First-principles data

According to PW6B95-D3(BJ)//ωB97X-D3(BJ), Co(CH$_{2}$CHCH$_{2}$)(CO)$_{3}$ + SiH$_{2}$Cl$_{2}$ → Co(SiHCl$_{2}$)(CO)$_{3}$ + CH$_{3}$CHCH$_{2}$ (silylation, gas phase) (remark: not checked against measurements) has a reaction enthalpy at 298 K of 10.1 kJ/mol.